DFT results

With HSE12s, we obtain for neutral Va_Co in Pd₆CoMn [P4/mmm, No. 123] (simulation box of 32 atoms) (remark: doubtful: the run may have ended in a false, metastable or unconverged electronic or spin state) a mean density of states in a window of roughly ±0.4 eV centred on E_F of 0.401 states/eV per atom, a spin polarization near the Fermi level of -42.68 % and a net spin magnetisation per cell of 32.42 μB.
With PBEsol, we obtain for neutral Se_Ni (4-fold site) in Ni₅AgSe₈ [I4̄m2, No. 119] (simulation box of 28 atoms) a mean density of states in a window of roughly ±0.4 eV centred on E_F of 0.567 states/eV per atom.
Calculations on AlHf₂Ge₄ [P4̄m2, No. 115] with optB88-vdW yield a mean density of states in a window of roughly ±0.4 eV centred on E_F of 0.279 states/eV per atom.
Calculations on Pd_Au (next to 4 Ag, 2 Au and 6 Zn) in Zn₅Ag₂Au₅ [C2/m, No. 12] (1 in every 15 substituted) with r²SCAN (remark: doubtful) yield a mean density of states in a window of roughly ±0.4 eV centred on E_F of 0.276 states/eV per atom.
Calculations on pyrochlore V₂Y₂O₇ with mBEEF yield a mean density of states in a window of roughly ±0.4 eV centred on E_F of 0.214 states/eV per atom, a spin polarization near the Fermi level of 99.99 % and a max. atomic spin moment m_s of 1.071 μB.
With r²SCAN, we obtain for neutral Va_Pt (site 3 of 5) in SnPt₁₂Mn₃ [P4/mmm, No. 123] (simulation box of 32 atoms) a mean density of states in a window of roughly ±0.4 eV centred on E_F of 0.656 states/eV per atom, a spin polarization near the Fermi level of 16.91 %, a net spin magnetisation per cell of 27.19 μB and a max. atomic spin moment m_s of 4.057 μB.
Calculations on neutral Ga_Al (site 3 of 3) in Al₄Ga₃Ba₂Ge [P4̄m2, No. 115] (simulation box of 40 atoms) with HSE06 yield a mean density of states in a window of roughly ±0.4 eV centred on E_F of 0.219 states/eV per atom.
With r²SCAN, we obtain for neutral Va_Ge (4-fold site) in Zn₄AgCa₂Ge₃ [P4̄m2, No. 115] (simulation box of 30 atoms) (remark: doubtful: the cell's symmetry or starting geometry may have kept it from a lower structure) a mean density of states in a window of roughly ±0.4 eV centred on E_F of 0.332 states/eV per atom.
Calculations on neutral Va_As (site 1 of 2) in Sc₄As₂SeS [P2/m, No. 10] (simulation box of 32 atoms) with HSE06 yield a mean density of states in a window of roughly ±0.4 eV centred on E_F of 0.356 states/eV per atom.
With r2SCAN-L, we obtain for Fe_Ni in NiNb₃ [Pm3̄n, No. 223] (1 in every 8 substituted) a mean density of states in a window of roughly ±0.4 eV centred on E_F of 1.091 states/eV per atom.
With HSE12, we obtain for Ni4CuSe8 [F-43m] a mean density of states in a window of roughly ±0.4 eV centred on E_F of 0.363 states/eV per atom.
With MS-B86bl, we obtain for Mo_Y (site 2 of 2) in YSi₃ [I4/mmm, No. 139] (6.25% Mo doping) a mean density of states in a window of roughly ±0.4 eV centred on E_F of 0.345 states/eV per atom.
With r2SCAN+SOC, we obtain for Lu_Pd in delafossite CoPdO₂ [R3̄m, No. 166] (1 in every 7 substituted) a mean density of states in a window of roughly ±0.4 eV centred on E_F of 0.213 states/eV per atom.
With r²SCAN, we obtain for P_As in ZrHfAs₂S₂ [C2, No. 5] (1 in every 10 substituted) a mean density of states in a window of roughly ±0.4 eV centred on E_F of 0.162 states/eV per atom.
Calculations on neutral Va_Cu (site 3 of 3) in Cu₄Ni₃Co [Cmm2, No. 35] (simulation box of 32 atoms) with PBEsol yield a mean density of states in a window of roughly ±0.4 eV centred on E_F of 1.111 states/eV per atom, a spin polarization near the Fermi level of -52.45 %, a net spin magnetisation per cell of 11.16 μB and a max. atomic spin moment m_s of 1.688 μB.
Calculations on Al_Ga in GaY₃O [Cmcm, No. 63] (1 in every 6 substituted) with PBEsol yield a mean density of states in a window of roughly ±0.4 eV centred on E_F of 0.741 states/eV per atom.
Calculations on neutral Va_Cl in a sheet of TlRuOCl₄ (simulation box of 28 atoms) with LDA yield a mean density of states in a window of roughly ±0.4 eV centred on E_F of 0.501 states/eV per atom.
Calculations on a neutral Mg interstitial in Mg2Sc2Cu [I4/mmm] (25-atom cell) with SCAN+rVV10 (remark: doubtful: the average over energy may be far from the value at the Fermi level itself, and can even change the other way) yield a mean density of states in a window of roughly ±0.4 eV centred on E_F of 0.739 states/eV per atom.
Calculations on neutral Va_Bi in BiBa₅As₂ [I4/mcm, No. 140] (simulation box of 32 atoms) with vdW-DF-cx yield a mean density of states in a window of roughly ±0.4 eV centred on E_F of 0.541 states/eV per atom.
Calculations on Cu_Co (site 3 of 4) in Co₉MoTa₂ [P4/mmm, No. 123] (1 in every 36 substituted) with HSE06 yield a mean density of states in a window of roughly ±0.4 eV centred on E_F of 0.453 states/eV per atom.
With HSE06, we obtain for GaRh₂Hf [P4/mmm, No. 123] a mean density of states in a window of roughly ±0.4 eV centred on E_F of 0.334 states/eV per atom.
Calculations on Ag substituting for Au in Y5Ru2Au [Fmmm] (1 in 4) with vdW-DF3-opt1 yield a mean density of states in a window of roughly ±0.4 eV centred on E_F of 0.806 states/eV per atom.
With r²SCAN, we obtain for neutral Bᵢ in USiSe [I4/mmm, No. 139] (simulation box of 30 atoms) a mean density of states in a window of roughly ±0.4 eV centred on E_F of 0.753 states/eV per atom, a spin polarization near the Fermi level of 76.21 %, a net spin magnetisation per cell of 22.8 μB and a max. atomic spin moment m_s of 2.152 μB.
With PBEsol, we obtain for Pt₃Pd₅Ru [Imm2, No. 44] (remark: doubtful) a mean density of states in a window of roughly ±0.4 eV centred on E_F of 1.491 states/eV per atom, a max. atomic spin moment m_s of 1.120 μB and a ΔH_mix relative to RuPt₈ (I4/mmm) and RuPd₈ (I4/mmm) of -20.56 meV per atom.
With PBEsol, we obtain for VIrCoGa [F-43m] a mean density of states in a window of roughly ±0.4 eV centred on E_F of 0.624 states/eV per atom, a spin polarization near the Fermi level of 70.39 % and a max. atomic spin moment m_s of 1.329 μB.
With PBEsol, we obtain for a neutral Ta vacancy (next to 4 Ru and 10 Ta) in Ta2Ru [Cmcm] (36-atom cell) a mean density of states in a window of roughly ±0.4 eV centred on E_F of 0.792 states/eV per atom.
With PBEsol, we obtain for Ru4Co4Ni3Rh [Fmm2] a mean density of states in a window of roughly ±0.4 eV centred on E_F of 1.330 states/eV per atom, a spin polarization near the Fermi level of -21.31 %, a max. atomic spin moment m_s of 1.586 μB and a ΔH_mix relative to RuCoNi (Pmm2) and RuCoRh (Pmm2) of 4.993 meV per atom.
Calculations on Rb_Ba in IrBa₂O₄ [I4/mmm, No. 139] (1 in every 10 substituted) with vdW-DF2 yield a mean density of states in a window of roughly ±0.4 eV centred on E_F of 0.517 states/eV per atom.
With r2SCAN+SOC, we obtain for neutral Va_Ge (site 2 of 3) in AgPt₃La₂Ge₄ [P4̄m2, No. 115] (simulation box of 30 atoms) a mean density of states in a window of roughly ±0.4 eV centred on E_F of 0.465 states/eV per atom.
Calculations on Sb_P in U₂PN₂ [P3̄m1, No. 164] (1 in every 6 substituted) with LDA yield a mean density of states in a window of roughly ±0.4 eV centred on E_F of 1.857 states/eV per atom, a spin polarization near the Fermi level of 25.91 %, a net spin magnetisation per cell of 8.015 μB and a max. atomic spin moment m_s of 0.520 μB.
With rev-vdW-DF2, we obtain for Ir5Rh3 [Cmmm] a mean density of states in a window of roughly ±0.4 eV centred on E_F of 1.079 states/eV per atom.
Calculations on Ge_As (next to 1 Al and 3 Ga) in Al₂Ga₂N₃As [P1, No. 1] (1 in every 4 substituted) with PBEsol yield a mean density of states in a window of roughly ±0.4 eV centred on E_F of 0.056 states/eV per atom.